1. the gas-phase dissociative ionization e⁻ + HfCp2Cl2 → HfCp2Cl + Cl⁺ + 2 e⁻: B2GP-PLYP-D3(BJ)//ωB97X-D3(BJ) (remark: not checked against measurements) 0 K thermochemical limit for the reaction 17.60 eV
2. dissociative electron capture by gaseous PO2 to give PO + O⁻: CCSD(T)//ωB97X-D3(BJ) (remark: not checked against measurements) 0 K thermochemical limit for the reaction 3.71 eV